AlScTa$_{2}$O$_{8}$ (P2), +1% uniaxial strain along [001] | PBEsol | electron effective mass: 1.72 mₑ
PbBi$_{2}$SnO$_{6}$ (R3), +1% biaxial strain in the (10-10) plane | RPBE (remark: doubtful: the k-points may have missed a band edge, or a crossing of bands) | electron effective mass: 0.88 mₑ
4H-silicon carbide | PBEsol+D3 | electron effective mass: 0.35 mₑ [experiment: electron mass 0.36 m_e (4H, 300 K)]
TeCrO6 (Pm, no. 6) | PBE | electron effective mass: 0.97 mₑ
Na$_{2}$CuClBr$_{2}$ (P3m1) | PBE | electron effective mass: 0.31 mₑ
Ca3HfTi2O9 (P-3m1) | r²SCAN | electron effective mass: 0.66 mₑ
TiSi$_{3}$O$_{8}$ (R3m), -3% uniaxial strain along [1-100] | PBEsol (remark: doubtful) | electron effective mass: 5.57 mₑ
HfSiO4 (P63mc) | LDA | electron effective mass: 0.65 mₑ
antifluorite potassium telluride | MS2 | electron effective mass: 0.33 mₑ
Rb2K3Cl5 (C2/m), +1.2% biaxial strain in the (010) plane | PBEsol | electron effective mass: 0.38 mₑ
gamma-germanium nitride, -1% uniaxial strain along [110] | LDA | electron effective mass: 0.39 mₑ
Ba3Ti2SnO9 (Cmmm), +2.4% uniaxial strain along [100] | PBE | electron effective mass: 2.34 mₑ
WSSe, two-dimensional crystal, +3% uniaxial strain in its plane, at right angles to a shortest lattice vector, other dimensions held | GFN1-xTB (tight binding) | electron effective mass: 0.42 mₑ
hafnium titanate (Pmn2$_{1}$), +1.12% shear strain between [001] and [010] | LDA | electron effective mass: 0.93 mₑ
BaPbZr$_{2}$O$_{6}$ (Amm2), at 6 GPa | r²SCAN | electron effective mass: 0.63 mₑ
GeSi2O6 (C222), +3% uniaxial strain along [010] | LAK | electron effective mass: 0.51 mₑ